Calculated properties

HSE gives Au adatom on freestanding monolayer 1T-SnSe2 (remark: depends on the cell's size; such values missed their lab check) a (0/−) charge transition level above the VBM of 1.56 eV, a (0/−) charge transition level below the CBM of -0.04 eV and an ε(0/-1) − E_vac of -5.01 eV.
PBE0-D3(BJ) predicts that gaseous Ru(CO)4 has a central-atom-to-ligand Ru-C distance of 1.933 Å, an IAO charge on the central Ru of 0.17 e and a Q_Bader of the central Ru of 0.60 e.
r²SCAN predicts that an O atom (bonded to 3 In and 1 Zn at 1.94 to 2.25 Å) in amorphous In-Zn-O with In:Zn = 1:1 (non-defective cell, melt-quench realization 4) (remark: such values missed their lab check; a learned potential made the glass) has an electric quadrupole coupling constant C_Q of the O-17 nucleus of 1.93 MHz and an electric field gradient asymmetry parameter of 0.01.
PBE0-D3(BJ) on r²SCAN+rVV10 geometries gives one CO molecule in H-free amorphous silicon oxycarbide with 9 at.% C (Si42C10O64 model) (lowest-energy interstitial site of one cell, centre 3.15 Å from the nearest pristine host atom, shortest contact with the host C···O 2.96 Å) (remark: not checked against measurements; the glass is a bond-switching model; for the intact gas, which may also react with the glass) an incorporation energy relative to the isolated gas species (negative if bound) of -0.34 eV.
RPBE + dilute-defect thermodynamics gives V_Mo in Mo3Si [No. 223] (remark: the same calculation in r2SCAN missed its lab check on diffusion in compounds) an Arrhenius formation energy at 300 °C at exact stoichiometry of 1.84 eV, an E_f^eff (300 °C, 0.2 at.% excess Mo) of 2.27 eV and an E_f^eff (300 °C, 0.2 at.% excess Si) of 1.41 eV.
LAK on r²SCAN geometries gives an O atom (bonded to 1 In and 3 Zn; 3.84 Å from the defect) at an O vacancy holding one H (charge +1; as H on metal; the missing O was bonded to 1 In and 3 Zn; nearest metals Zn at 1.9 Å, Zn at 1.9 Å, Zn at 1.9 Å, In at 2.4 Å and Zn at 3.4 Å) in a-InGaZnO (In:Ga:Zn = 1:1:4) (remark: such values missed their lab check; a learned potential made the glass) an electric quadrupole coupling constant C_Q of the O-17 nucleus of -2.11 MHz.
HSE06 on r²SCAN+rVV10 geometries predicts that Al/Ta co-substituted rutile TiO2 (1 Al and 1 Ta per 8 f.u., each replacing one Ti) (lowest-energy configuration in the search, zero-stress geometry, symmetry Cm) (remark: not checked against measurements) has a calculated bandgap energy of 3.56 eV.
HSE06 ΔSCF on r²SCAN geometries gives an In atom (neighbours O at 2.17, 2.19, 2.23, 2.25 and 2.35 Å; H at 1.82 Å; nearest metal Zn at 3.08 Å; 1.82 Å from the defect) at an O vacancy holding two H (charge 0; as two H on metals; the missing O was bonded to 2 In and 1 Zn; nearest metals In at 2.1 Å, In at 2.1 Å, Zn at 2.2 Å, In at 3.2 Å and Zn at 3.2 Å) in a-InGaZnO (In:Ga:Zn = 5:1:3) (remark: not checked against measurements; a learned potential made the glass) an In 3d chemical shift in binding energy, referenced to the average of all In sites in the defect-free film of 0.06 eV.
DD-r²SCAN gives interstitial H in monoclinic ZrO2 [P21/c] (net spin 0 μB at charge +1 and 1 μB at charge 0) (remark: one charge is never the lowest (negative U); the host also self-traps holes; such values missed their lab check) a vertical transition energy for radiative hole capture, initial charge state 0 of 4.53 eV.
PBE0-D3(BJ)//ωB97X-D3(BJ) gives the gas-phase dissociation AlCl2(OiPr) → AlCl2 + OiPr (remark: not checked against measurements) a bond dissociation energy D_0 of 4.63 eV.
HSE gives N on O's site in amorphous In-Ga-Zn oxide (In:Ga:Zn = 4:1:1) (at an O site originally bonded to In at 2.11 Å, In at 2.11 Å, In at 2.11 Å, Fermi level at the conduction band minimum, against ½N2 and ½O2) (remark: a learned potential made the glass; not checked against measurements, and a related check on crystals missed; one site in one model; may include the glass's own relaxation) a ΔEf (charge +1) of 5.87 eV and a ΔEf (charge -1) of 4.08 eV.
r²SCAN gives Sb on Zn's site in wurtzite ZnO [P63mc] (in its lowest form at each charge) (remark: not checked against measurements) a ΔV_rel (q = +3, EF = EV) of 20.7 Å^3, a relaxation volume in charge state +3 with the Fermi level at the conduction band minimum of 25.6 Å^3, a biaxial strain coefficient of the formation energy ((001) plane, tensile strain positive) in charge state +3, Fermi energy at the valence-band maximum of -290 meV/% and a ∂E_form/∂ε for [100] uniaxial loading with free lateral relaxation, tensile strain positive, charge +3, Fermi energy at the VBM of -76 meV/%.
r²SCAN+rVV10 predicts that the reaction SiH3Cl → SiH3* + Cl* on p(2×2) asymmetric-dimer structure of clean Si(100) (1.18 nm² supercell) has a length of the new Si-Si bond in the product of 2.34 Å and a newly formed Cl-Si bond length in the product of 2.08 Å.
transition-state theory on r²SCAN+rVV10 gives the reaction [C3H4F3S]* + MoCl5 → Cl* + [C3H4F3S]MoCl4 at a full inhibitor layer of CF3C2H4SH (bound by CF3C2H4SH + OH* → C3H4SF3* + H2O; 2.7 per nm²) on a-Al2O3 with an OH site density of 7.2 sites/nm² (1.11 nm² surface unit cell, gas-phase pressure of 10 Pa) (remark: not checked against measurements; no saddle was found; one patch of a glass that a learned potential made; the products lie above the transition state; the slab has a lower form; with estimated vibrations) a log10(r_net / s⁻¹) per site at 250 °C, competing reactions neglected of 4.1, a log10(r_net / s⁻¹) per site at 400 °C, competing reactions neglected of 4.1 and a log10(r_net / s⁻¹) per site at 550 °C, competing reactions neglected of 4.0.
ωB97M-V with measured sublimation enthalpies gives the reaction Ir(acac)(CO)2(g) + 3 H2O(g) → Ir(s) + 7 CO(g) + 13/2 H2(g) (acac: acetylacetonate) (remark: this method missed its lab check) a ΔH_rxn(298 K) of 6.51 eV.
rev-vdW-DF2 gives cleavage of hydrogen from surface-bound AlH3Cl, with AlH2Cl and H both staying adsorbed, on Al3Ti(110) terminated by aluminum (remark: this method puts whole depositions too far uphill) a reaction energy with each species adsorbed separately of -0.09 eV.
r²SCAN+rVV10//rev-vdW-DF2 predicts that *CH3CH2CH → *CH3CH2C + *H over Mo(110) (remark: not checked against measurements) has a reaction energy with each species adsorbed separately of -0.82 eV.
HSE06 on r²SCAN geometries predicts that an O atom (bonded to 1 In and 3 Zn; 3.46 Å from the defect) at interstitial H (charge -1; as a hydroxyl; nearest metals Zn at 2.0 Å, Zn at 2.2 Å, Zn at 2.6 Å, In at 2.6 Å and Zn at 2.7 Å) in amorphous In-Zn-O with In:Zn = 1:3 (remark: such values missed their lab check; a learned potential made the glass; it may ionize in a larger cell; metals trap two of the electrons, and in HSE06 such forms are almost never as stable as charge +1) has an electric quadrupole coupling constant C_Q of the O-17 nucleus of 2.45 MHz.
LAK on r²SCAN geometries gives a Ga atom (bonded to 4 O; 3.38 Å from the defect) at interstitial H (charge +1; as a hydroxyl; nearest metals In at 2.4 Å, In at 2.8 Å, Zn at 2.8 Å, In at 2.8 Å and In at 2.9 Å) in amorphous In-Ga-Zn oxide (In:Ga:Zn = 3:1:1) (remark: such values missed their lab check; a learned potential made the glass) a C_Q(⁷¹Ga) of 23.1 MHz.
r²SCAN predicts that a Zn atom (bonded to 3 O and 1 H; to 4 O without the defect; 1.88 Å from the defect) at an O vacancy holding one H (charge -1; as H on metal; the missing O was bonded to 1 Ga and 2 Zn; nearest metals Ga at 1.8 Å, Zn at 2.0 Å, Zn at 2.7 Å, Ga at 3.0 Å and Ga at 3.3 Å) in a-InGaZnO4 obtained at a quenching rate of 3 K ps⁻¹ (remark: such values missed their lab check; a learned potential made the glass; metals trap two of the electrons, and in HSE06 such forms are almost never as stable as charge +1; includes a lasting rearrangement of the glass) has an electric quadrupole interaction constant C_Q(⁶⁷Zn) of 37.6 MHz and an electric field gradient asymmetry parameter of 0.74.
transition-state theory on rev-vdW-DF2//r²SCAN+rVV10 (no better than guessing on published processes) predicts that the initial uptake of MoO2Br2 after the inhibitor (dimethylamino)trimethylsilane (100 Pa; a full layer wherever it stays) on clean Mo(110) vs. amorphous SiO2 with 4.1 OH/nm² (precursor pressure of 10 Pa) (remark: this method missed its lab check on sticking probabilities; first steps on ideal surfaces, not a film's selectivity; one patch of a glass that a learned potential made; the slab has a lower form; this approach missed its lab check on selectivity; uptake on Mo(110) may be too high) has a log10 uptake rate on Mo(110) minus log10 uptake rate on SiO2 at 250 °C of 16.0.
ωB97M-V//ωB97X-D3(BJ) predicts that the gas-phase ion-pair formation e⁻ + AlH2(nBu) → AlH2⁻ + nBu⁺ (rearranged) + e⁻ (remark: not checked against measurements) has an Eth (thermochemical, 0 K) of 9.25 eV.
r²SCAN ΔSCF on r²SCAN+rVV10 geometries gives an O atom (in C3H7Cl2HfO; bonded to C and Hf) of the adsorbed product of the step O-HfCl3* + iPrOH → O-HfCl2(OiPr)* + HCl (earlier: HfCl4 binds at O-H and loses Cl as HCl) on hydroxylated α-cristobalite SiO2(101) (single silanols, 4.9 OH/nm²) (θ = 0.61 nm⁻²) (remark: not checked against measurements; the product may have lower forms) a core-level O 1s binding-energy shift (relative to O bonded to H and C in gaseous iPrOH) of -1.51 eV, an initial-state part of the O 1s shift (relative to O bonded to H and C in gaseous iPrOH) of 0.58 eV and a final-state (screening) part of the O 1s shift (relative to O bonded to H and C in gaseous iPrOH) of -2.09 eV.
HSE06 on r²SCAN+rVV10 geometries gives polar orthorhombic (Pca21) ZrO2 with Gd on 6.25% of the cation sites, Ge on 3.12% of the cation sites and compensating vacancies on 1.56% of the O sites (stress-free, one quasi-random Zr29Gd2GeO63 cell, uniform polarization reversal with the polar and spacer layers swapping roles) (remark: not checked against measurements) a transition-state energy for polarization switching, relative to the initial polar state of 27.4 meV per formula unit.